Computed values

Formula & Symmetry & Theory & Result \\
\hline
PtSi$_2$ & Fm-3m & r²SCAN & states at Fermi level with spin-orbit coupling 0.21 per eV per atom; cohesive energy with spin-orbit coupling 5.25 eV/atom \\
PtPdCo$_2$Si$_2$ & P4mm & r²SCAN & states at Fermi level with spin-orbit coupling 0.65 per eV per atom \\
TaZr$_2$Ge$_2$ & P4/mbm & r²SCAN & states at Fermi level with spin-orbit coupling 0.36 per eV per atom \\
In$_4$AuSr & Pmma & r²SCAN & states at Fermi level with spin-orbit coupling 0.41 per eV per atom \\